Crystal & Space group & Functional & Remark & Result \\
\hline
La5CaN6 & C2/m & r2SCAN & - & atomic volume 18.1 Å3/atom \\
Al2Au4MgSc & R-3m & r2SCAN & - & main component V_zz of the EFG tensor at Sc -0.44 ×10²¹ V/m²; electric field gradient asymmetry η at the scandium nucleus 0.00; Sc quadrupolar coupling constant C_Q (absolute value) 2.36 MHz; maximum scandium nuclear quadrupole resonance (NQR) frequency 0.506 MHz; main component V_zz of the EFG tensor at Mg 0.05 ×10²¹ V/m²; electric field gradient asymmetry η at the magnesium nucleus 0.00 \\
Ni4Co2Sc & I4/mmm & r2SCAN & - & Co quadrupolar coupling constant C_Q (absolute value) 36.1 MHz; maximum cobalt nuclear quadrupole resonance (NQR) frequency 7.73 MHz; main component V_zz of the EFG tensor at Ni -2.98 ×10²¹ V/m²; electric field gradient asymmetry η at the nickel nucleus 0.72; Ni quadrupolar coupling constant C_Q (absolute value) 11.7 MHz; maximum nickel nuclear quadrupole resonance (NQR) frequency 6.32 MHz \\
Pd2RuY5 & Pbam & r2SCAN & - & reflectivity for light of wavelength 450 nm 47 %; reflectivity for light of wavelength 550 nm 46 %; reflectivity for light of wavelength 633 nm 49 %; reflectivity for light of wavelength 650 nm 51 % \\
RbZnInCl6 & P-31c & r²SCAN+rVV10 & - & formation energy relative to the convex hull 24 meV/atom; cohesive energy per atom 3.09 eV per atom; ρ 3.05 g cm⁻³ \\
NiAgTe2 & R-3m & HSE06 & - & max abs(m) in Ni atomic spheres 1.13 μB \\
C28H14I2N4S12 & P-1 & r²SCAN+rVV10 & - & Fermi-level density of states g(E_F) in the presence of SOC 0.12 per eV per atom \\
AlY4SeS2 & P2/m & r2SCAN & - & average Bader charge of Y 1.66 e; average Bader charge of Al -1.81 e; average Bader charge of Se -1.56 e; average Bader charge of S -1.64 e \\
Y2SrH8 & Immm & r²SCAN shifted to the HSE06 gap & - & refractive index along the a axis at 589 nm 2.81; refractive index at 589 nm for light polarized along b 3.10; index of refraction for c-polarized light (589 nm) 2.64 \\
HfYCa2P4 & P2/m & r2SCAN & - & ε_1 at 633 nm 4.0; Im(ε) at 633 nm 9.3 \\
AuHf6Sb2 & P-62m & r2SCAN & metallic, and in good metals electrons carry most of the heat & bulk modulus divided by modulus of rigidity 2.08; longitudinal sound velocity v_L 4.10 km s⁻¹; transverse speed of sound 2.22 km s⁻¹; v_m 2.48 km s⁻¹; Debye temperature 265 K; glass limit of κ_lat 0.62 W/m-K \\
AgTeO4 & Pca21 & r²SCAN shifted to the HSE06 gap & - & refractive index along the a axis at 589 nm 4.67; refractive index at 589 nm for light polarized along b 4.38; index of refraction for c-polarized light (589 nm) 3.14 \\